{"compound": "BaAuIn2Ge", "space_group": "#107", "method": "DFT-r2SCAN", "volume [Å³/atom]": 26.0}
{"compound": "AlLaPt", "space_group": "P4/nmm", "method": "DFT-r2SCAN", "density [g/cm³]": 9.013, "mean distance to the nearest neighbour [Å]": 2.805, "lattice constant a [Å]": 4.320, "lattice constant c [Å]": 7.128, "mean distance from the Al site to its 8 nearest neighbours [Å]": 2.829}
{"compound": "Ba2Pd3P", "space_group": "#25", "method": "PET-OMat-S (machine-learned potential)", "remark": "without LO-TO splitting", "highest zone-center phonon frequency [cm-1]": 294}
{"compound": "WRh5Al4", "space_group": "P4/mmm", "method": "SevenNet-l3i5 (machine-learned potential)", "bulk modulus [GPa]": 208}